{"formula": "tetragonal Mo2Ag2Cu", "sg": "I4mm", "case": "P = 4 GPa", "xc": "r²SCAN", "volume [Å³/atom]": 14.9}
{"formula": "orthorhombic CsRb3AuBr3", "sg": "Amm2", "xc": "PET-OMat-S (machine-learned potential)", "volume [Å³/atom]": 45.5}
{"formula": "NiPt5Cu4Ga2", "sg": "C2/m", "case": "at 4 GPa", "xc": "SOGGA", "volume [Å³/atom]": 12.9}
{"formula": "rhombohedral CrF6", "sg": "R-3", "case": "P = 1 GPa", "xc": "LDA", "volume [Å³/atom]": 10.6}